- Ag2SnS2Te in Cmc21, no. 36, (100) face, film thickness 18.4 Å: DFT-LDA IP 5.4 eV
- HgGa4Sb4Te in R3m, no. 160, (11-20) face, film thickness 8.7 Å: optPBE-vdW IP 4.8 eV
- ordered AlP0.5As0.5 in I-42d, no. 122, (110) face, film thickness 3.9 Å: r2SCAN+D3(BJ)-ATM IP 6.1 eV
- ThP2S6 in P42/m, no. 84, (101) face, film thickness 11.3 Å: r2SCAN+SOC IP 6.6 eV
- LiCl in F-43m, (110) surface, 3.8 Å film: r2SCAN meta-GGA IP 8.1 eV
- BeCd2ZnS4 in R3m, (11-20) surface, 5.8 Å film: DFT (PBEsol) IP 6.1 eV
- RuInI6 in C2, sheet, 1 layer: HSE06+D3(BJ) IP 6.5 eV
- manganese rhodium chloride (MnRhCl6) in C2, no. 5, sheet, 2L: r2SCAN+rVV10 IP 6.8 eV
- Ba4SbI5 in C2/m, (100) surface, 10.1 Å film: HSE12 IP 4.6 eV
- barium strontium oxide (BaSr5O6) in C2/m, no. 12, (010) face, film thickness 5.5 Å: r2SCAN meta-GGA IP 2.8 eV
- aluminium sulfide, sheet: HSE06 hybrid DFT IP 7.6 eV
- WSTe in Pm, no. 6, sheet, 1-layer-thick film: WC IP 5.0 eV
- cadmium sulphide in R3m, no. 160, (11-20) face, film thickness 8.2 Å: HSEsol IP 6.7 eV; vs experiment: CdS (phase not stated): ionisation energy 7.26 eV (photothreshold)
- Sc2Bi2Sb2Te9, neutral Sb-on-Sc antisite (site 1 of 2) in a sheet, 30-atom cell: MS1 (remark: doubtful) IP 5.3 eV
- Mg3Zn3S5Se in Cm, no. 8, (010) face, film thickness 5.9 Å: HSE12 IP 6.8 eV
- Sn2NiF6 in P-3, (10-10) surface, 10.1 Å film: HSE06 hybrid DFT IP 7.0 eV
- ordered Rb0.5Li0.5Br in P4/nmm, no. 129, (001) face, film thickness 9.6 Å: r2SCAN meta-GGA IP 6.1 eV
- Sr3SSe2 in P-3m1, no. 164, (11-20) face, film thickness 8.7 Å: DFT-LDA IP 4.0 eV
- silver telluride (Ag3Te) in Pm-3m, no. 221, (311) face, film thickness 7.7 Å: DFT (PBEsol) IP 5.0 eV
- aluminum titanium tantalum oxide (AlTiTaO6) in P42nm, no. 102, (100) face, film thickness 6.9 Å: HSE06 hybrid DFT IP 9.0 eV
- silver antimony sulfide in P2/c, no. 13, (001) face, film thickness 5.4 Å: mTASK IP 5.1 eV
- B5PAs3Sb in R3m, (11-20) surface, 3.4 Å film: r2SCAN+D3(BJ)-ATM IP 5.6 eV
- ordered MgS0.5Se0.5 in Pmmn, no. 59, (010) face, film thickness 21.3 Å: SCAN IP 5.2 eV
- Rb2PBr5, (100) film, about 12 Å thick (on the ordered crystal's own axes), with I for the outermost Br: HSE06 hybrid DFT IP 6.3 eV